Computed values

Compound	Case	Functional	Remark	Gallium 2p core-level binding energy minus its mean value in the film without defects [eV]
amorphous InGaZnO4 (cooled at 3 K/ps)	Ga atom (with a share of the trapped electrons; neighbours O at 1.82, 1.84 and 1.86 Å; nearest metal Ga at 2.37 Å; 1.73 Å from the defect) at an O vacancy (charge 0; the missing O was bonded to 3 Ga; nearest metals Ga at 1.7 Å, Ga at 1.9 Å, Ga at 2.4 Å, Ga at 2.8 Å and Zn at 3.3 Å)	LAK ΔSCF on r²SCAN geometries	not checked against measurements; a learned potential made the glass	-0.61